NaUO4 (R-3m), neutral missing O atom (4-fold site), 24-atom cell / r2SCAN+SOC (remark: doubtful) / electronic density of states near the Fermi level (within about 0.4 eV) 0.458 states/eV per atom
Hf3Ti2Pt3 (P6_3/mcm), neutral missing Hf atom, 32-atom cell / r²SCAN / electronic density of states near the Fermi level (within about 0.4 eV) 0.889 states/eV per atom
MgAuZn2 (I4/mmm), substitutional Al on the Zn site, 1 in 16 / vdW-DF-cx / electronic density of states near the Fermi level (within about 0.4 eV) 0.250 states/eV per atom
Co8PdS8 (I4/mmm), substitutional Sn on the Co site, 1 in 16 / LDA / electronic density of states near the Fermi level (within about 0.4 eV) 0.645 states/eV per atom
Zr3TaN4 (R-3m), neutral Zr on the Ta site, 32-atom cell / r2SCAN+SOC / electronic density of states near the Fermi level (within about 0.4 eV) 0.330 states/eV per atom
Ba2GaTe4 (P2_1/m), substitutional P on the Te site (site 2 of 3), 1 in 16 / r2SCAN+SOC (remark: doubtful: the k-mesh, or the interpolation on it, may be too coarse) / electronic density of states near the Fermi level (within about 0.4 eV) 0.354 states/eV per atom
Ni3CuAl6 (P3m1), substitutional Ga on the Al site (site 1 of 6), 16.7% Ga / HSE06 / electronic density of states near the Fermi level (within about 0.4 eV) 0.178 states/eV per atom
SrFeB (P4/nmm), substitutional Ca on the Sr site, 1 in 8 / HISS / electronic density of states near the Fermi level (within about 0.4 eV) 0.405 states/eV per atom / spin polarisation of the electronic states near the Fermi level 7.17 % / net magnetic moment of the simulation cell (spin only) 12.78 Bohr magnetons / largest atomic spin magnetic moment 1.802 Bohr magnetons
ZrNb3V8 (P3m1), Hf substituting for V (site 2 of 4), 1 in 24 / HISS / electronic density of states near the Fermi level (within about 0.4 eV) 0.794 states/eV per atom
Ti4GeC2P (P-6m2), neutral missing Ti atom (site 1 of 2), 32-atom cell / r²SCAN / electronic density of states near the Fermi level (within about 0.4 eV) 0.431 states/eV per atom
NiSe (nickel monoselenide) (P6_3/m) / HSE06 / electronic density of states near the Fermi level (within about 0.4 eV) 0.399 states/eV per atom
V4InAlC2 (P-6m2), substitutional Si on the In site, 1 in 4 / r²SCAN / electronic density of states near the Fermi level (within about 0.4 eV) 0.591 states/eV per atom
Y2NiAl8 (P4/mmm), neutral Al on the Y site, 33-atom cell / PBEsol / electronic density of states near the Fermi level (within about 0.4 eV) 0.343 states/eV per atom
Si5C (Cmc2_1) / GFN1-xTB (tight binding) / electronic density of states near the Fermi level (within about 0.4 eV) 0.174 states/eV per atom
RhPt3Al4 (R3), neutral Rh on the Pt site, 32-atom cell / PBEsol / electronic density of states near the Fermi level (within about 0.4 eV) 0.431 states/eV per atom
TiNb2V3N6 (P1), neutral V-on-Nb antisite (site 1 of 2), 36-atom cell / HSE06 / electronic density of states near the Fermi level (within about 0.4 eV) 0.365 states/eV per atom